Simulation summary

Q: What does r²SCAN+rVV10 give for the reaction O-H* + Ru(EtCp)(dmpd) → O-Ru(EtCp)* + Hdmpd (first ligand exchange; dmpd = 2,4-dimethylpentadienyl) on OH-terminated α-cristobalite SiO₂(101), 4.9 single SiOH/nm² (lateral cell area of 1.63 nm²)?
A: The Ru-O bond length of the newly formed bond in the product is 1.93 Å.